First-principles data

With r²SCAN+rVV10, we obtain for K3MgZnBiO6 (C2) a mean electron mass of 0.45 electron masses.
Calculations on InGa3AlN5 (R3m) with DFT-PBEsol yield a mean electron mass of 0.14 electron masses.
Calculations on SrCa<sub>3</sub>Au<sub>2</sub>Sb<sub>2</sub> (P-4m2) with DFT-PBEsol (remark: doubtful: the gap is so narrow that the bands may be inverted) yield a mean electron mass of 0.28 electron masses.
Calculations on PbGe<sub>2</sub>S<sub>2</sub>Se (Cmc2<sub>1</sub>) with DFT-r2SCAN yield a mean electron mass of 0.23 electron masses.
With DFT-PBEsol, we obtain for Ga2AlBAs4 (P-42m) a mean electron mass of 0.23 electron masses.
Calculations on InGa<sub>3</sub>P<sub>3</sub>Sb (P3m1) with DFT-HSE06 yield a mean electron mass of 0.17 electron masses.
With r²SCAN+rVV10, we obtain for NiAgC<sub>4</sub>N<sub>4</sub> (Cmcm) (remark: doubtful) a mean electron mass of 1.24 electron masses.
Calculations on ScKTe2 (P-421m) with DFT-PBEsol (remark: doubtful) yield a mean electron mass of 0.58 electron masses.
Calculations on Ag3TlBi2O6 (C2/m) with DFT-PBEsol yield a mean electron mass of 0.69 electron masses.
Calculations on BaSrCu2S2F2 (P4mm) with DFT-r2SCAN yield a mean electron mass of 0.52 electron masses.
Calculations on RbScZnBr<sub>4</sub>Cl<sub>2</sub> (C2) with DFT-PBEsol (remark: doubtful) yield a mean electron mass of 1.24 electron masses.
With LAK, we obtain for Bi3SbP4S4 (P1) a mean electron mass of 0.27 electron masses.
Calculations on MgIn<sub>2</sub>HfO<sub>6</sub> (R3) with DFT-r2SCAN yield a mean electron mass of 0.34 electron masses.
Calculations on Mg<sub>2</sub>Hg<sub>4</sub>SeS<sub>5</sub> (Cm) with DFT-r2SCAN yield a mean electron mass of 0.12 electron masses.
Calculations on Be2Cd2SeTe3 (Amm2) with DFT-PBEsol yield a mean electron mass of 0.15 electron masses.
With HISS, we obtain for Cu<sub>2</sub>MgI<sub>4</sub> (I-42m) a mean electron mass of 0.25 electron masses.
With DFT-HSE06, we obtain for BaAg<sub>2</sub>SiS<sub>2</sub>Te<sub>2</sub> (C2) a mean electron mass of 0.47 electron masses.
With DFT-r2SCAN, we obtain for MgCdZn<sub>2</sub>O<sub>4</sub> (P-42m) a mean electron mass of 0.22 electron masses.
With mBEEF, we obtain for MgZrTiO<sub>5</sub> (Cmc2<sub>1</sub>) a mean electron mass of 2.53 electron masses.
With r²SCAN+D3(BJ), we obtain for CaLa<sub>2</sub>O<sub>4</sub> (Fd-3m) a mean electron mass of 0.89 electron masses.
Calculations on Li<sub>4</sub>Mg<sub>3</sub>ZnAs<sub>4</sub> (P-43m) with PBEsol+D3(BJ) yield a mean electron mass of 0.36 electron masses.
Calculations on InSe<sub>3</sub> (P1) with rSCAN yield a mean electron mass of 0.30 electron masses.
Calculations on ScClI<sub>2</sub> (C2/m) with r²SCAN+D3(BJ) (remark: doubtful) yield a mean electron mass of 1.56 electron masses.
Calculations on RbKTe (P4/nmm) with DFT-PBEsol yield a mean electron mass of 0.25 electron masses.
With r²SCAN+D3(BJ)+SOC, we obtain for RbZnGaBr<sub>6</sub> (P312) a mean electron mass of 0.70 electron masses.
Calculations on Rb2NbO3F (I4mm) with DFT (LDA) (remark: doubtful) yield a mean electron mass of 0.42 electron masses.
Calculations on digallium pentatelluride (Cmc2<sub>1</sub>) with r²SCAN+rVV10 yield a mean electron mass of 0.30 electron masses.
Calculations on BAl<sub>3</sub>P<sub>3</sub>As (Pmm2) with TASK yield a mean electron mass of 0.39 electron masses.
Calculations on RbCsAg<sub>4</sub>P<sub>2</sub> (I-4m2) with DFT-PBEsol yield a mean electron mass of 0.21 electron masses.
With DFT-PBEsol, we obtain for Al<sub>5</sub>Sb<sub>3</sub>Te<sub>3</sub> (Pmm2) a mean electron mass of 0.20 electron masses.
With mBEEF, we obtain for Mg4InGaNb2N8 (Pm) a mean electron mass of 1.38 electron masses.
With DFT-HSE06, we obtain for Ag<sub>2</sub>CdSnSe<sub>2</sub>Te<sub>2</sub> (Fmm2) a mean electron mass of 0.08 electron masses.